At the DFT (r2SCAN) level, tetragonal Zn3P2 shows a mean Bader charge (Zn) of 0.69 e and a mean Bader charge (P) of -1.03 e.
According to DFT (r2SCAN), YScGa4 in F-43m, cubic has a mean Bader charge (Y) of 1.42 e, a mean Bader charge (Sc) of 1.35 e and a mean Bader charge (Ga) of -0.69 e.
At the DFT (r2SCAN) level, Y3CBi in Pm-3m shows a mean Bader charge (Y) of 1.51 e, a mean Bader charge (C) of -2.43 e and a mean Bader charge (Bi) of -2.09 e.
According to DFT (r2SCAN), Ni2CoSe4 in C2/m has a mean Bader charge (Ni) of 0.55 e, a mean Bader charge (Co) of 0.58 e and a mean Bader charge (Se) of -0.42 e.
At the r2SCAN+rVV10 level, HgRuBr6 in C2/m, monoclinic shows a mean Bader charge (Hg) of 0.72 e, a mean Bader charge (Ru) of 1.09 e and a mean Bader charge (Br) of -0.30 e.
According to DFT (r2SCAN), MgRh5Al4 in P4/mmm, tetragonal has a mean Bader charge (Mg) of 1.59 e, a mean Bader charge (Rh) of -1.98 e and a mean Bader charge (Al) of 2.08 e.
According to DFT (r2SCAN), Au3ZnAl in Cmcm, orthorhombic has a mean Bader charge (Au) of -0.86 e, a mean Bader charge (Zn) of 0.65 e and a mean Bader charge (Al) of 1.93 e.
According to DFT (r2SCAN), Cu2FeSiSe4 in I-42m, tetragonal has a mean Bader charge (Cu) of 0.43 e, a mean Bader charge (Fe) of 0.94 e, a mean Bader charge (Si) of 2.04 e and a mean Bader charge (Se) of -0.96 e.
According to DFT (r2SCAN), YAg2GeSe4 in Cm, monoclinic has a mean Bader charge (Ag) of 0.41 e, a mean Bader charge (Y) of 1.97 e, a mean Bader charge (Ge) of 0.76 e and a mean Bader charge (Se) of -0.89 e.
At the DFT (r2SCAN) level, ZrZn11Ga in C2/m, monoclinic shows a mean Bader charge (Zr) of 1.40 e, a mean Bader charge (Zn) of -0.11 e and a mean Bader charge (Ga) of -0.24 e.
At the r2SCAN+U level, MnNb3(PO4)6 in P1 shows a mean Bader charge (Mn) of 2.04 e, a mean Bader charge (Nb) of 3.03 e, a mean Bader charge (P) of 3.91 e and a mean Bader charge (O) of -1.44 e.
At the r2SCAN+rVV10 level, Ba2PdBi2 in C2/m, monoclinic shows a mean Bader charge (Ba) of 1.21 e, a mean Bader charge (Pd) of -0.75 e and a mean Bader charge (Bi) of -0.83 e.
According to r2SCAN+rVV10, GaNb2Te4 in P21/c, monoclinic has a mean Bader charge (Ga) of 0.03 e, a mean Bader charge (Nb) of 1.11 e and a mean Bader charge (Te) of -0.56 e.
According to DFT (r2SCAN), TiTaAlC in P-6m2, hexagonal has a mean Bader charge (Ti) of 1.44 e, a mean Bader charge (Ta) of 1.07 e, a mean Bader charge (Al) of -0.51 e and a mean Bader charge (C) of -2.00 e.
At the r2SCAN+rVV10 level, FeNbS5 in P21/m, monoclinic shows a mean Bader charge (Fe) of 1.25 e, a mean Bader charge (Nb) of 1.89 e and a mean Bader charge (S) of -0.63 e.
According to DFT (r2SCAN), CaZr4Ru5 in P4/mmm has a mean Bader charge (Ca) of 1.23 e, a mean Bader charge (Zr) of 1.55 e and a mean Bader charge (Ru) of -1.49 e.
At the DFT (r2SCAN) level, Y6Ni2Ge in Immm, orthorhombic shows a mean Bader charge (Y) of 1.10 e, a mean Bader charge (Ni) of -2.10 e and a mean Bader charge (Ge) of -2.37 e.
At the DFT (r2SCAN) level, Rb3OsH7 in P42/mnm, tetragonal shows a mean Bader charge (Rb) of 0.81 e, a mean Bader charge (Os) of 0.47 e and a mean Bader charge (H) of -0.41 e.
At the DFT (r2SCAN) level, CuRhSnS4 in Imma shows a mean Bader charge (Cu) of 0.59 e, a mean Bader charge (Rh) of 0.64 e, a mean Bader charge (Sn) of 1.66 e and a mean Bader charge (S) of -0.72 e.
At the DFT (r2SCAN) level, La2Ag2O2SeS in P4mm, tetragonal shows a mean Bader charge (Ag) of 0.28 e, a mean Bader charge (La) of 2.06 e, a mean Bader charge (O) of -1.34 e, a mean Bader charge (Se) of -0.96 e and a mean Bader charge (S) of -1.04 e.
At the DFT (r2SCAN) level, VNi2Ru in I-4m2 shows a mean Bader charge (V) of 1.15 e, a mean Bader charge (Ni) of -0.27 e and a mean Bader charge (Ru) of -0.61 e.
According to r2SCAN+rVV10, Cs2Er2US6 in C2/m, monoclinic has a mean Bader charge (Cs) of 0.82 e, a mean Bader charge (Er) of 1.97 e, a mean Bader charge (U) of 2.14 e and a mean Bader charge (S) of -1.28 e.
According to DFT (r2SCAN), Y2ZnSe in R-3m, rhombohedral has a mean Bader charge (Y) of 1.64 e, a mean Bader charge (Zn) of -1.73 e and a mean Bader charge (Se) of -1.55 e.
According to r2SCAN+rVV10, Ca2LaCuSe4 in Cmcm, orthorhombic has a mean Bader charge (Ca) of 1.48 e, a mean Bader charge (La) of 1.86 e, a mean Bader charge (Cu) of 0.32 e and a mean Bader charge (Se) of -1.28 e.
At the DFT (r2SCAN) level, Zn3(AsO4)2 in P21/c, monoclinic shows a mean Bader charge (Zn) of 1.42 e, a mean Bader charge (As) of 2.84 e and a mean Bader charge (O) of -1.24 e.
According to r2SCAN+rVV10, C16H12CdN6S4 in P21/c, monoclinic has a mean Bader charge (Cd) of 1.32 e, a mean Bader charge (C) of 0.26 e, a mean Bader charge (N) of -1.39 e, a mean Bader charge (H) of 0.19 e and a mean Bader charge (S) of 0.15 e.
According to DFT (r2SCAN), TiMnNiAl in F-43m, cubic has a mean Bader charge (Ti) of 1.32 e, a mean Bader charge (Mn) of -1.15 e, a mean Bader charge (Ni) of -1.73 e and a mean Bader charge (Al) of 1.57 e.
According to DFT (r2SCAN), alpha-ThSi2-type LaSi2 has a mean Bader charge (La) of 1.43 e and a mean Bader charge (Si) of -0.71 e.
At the r2SCAN+rVV10 level, C12H12N2Te2 in P-1, triclinic shows a mean Bader charge (C) of 0.12 e, a mean Bader charge (H) of 0.05 e, a mean Bader charge (N) of -1.32 e and a mean Bader charge (Te) of 0.35 e.
At the r2SCAN+rVV10 level, RbRhNpSe3 in P21/m, monoclinic shows a mean Bader charge (Rb) of 0.81 e, a mean Bader charge (Rh) of 0.05 e, a mean Bader charge (Np) of 1.79 e and a mean Bader charge (Se) of -0.88 e.
According to r2SCAN+rVV10, BaYCuTe3 in P21/m, monoclinic has a mean Bader charge (Ba) of 1.40 e, a mean Bader charge (Y) of 1.86 e, a mean Bader charge (Cu) of 0.18 e and a mean Bader charge (Te) of -1.15 e.
According to DFT (r2SCAN), La2Ir2In in C2/c has a mean Bader charge (La) of 1.43 e, a mean Bader charge (Ir) of -1.38 e and a mean Bader charge (In) of -0.11 e.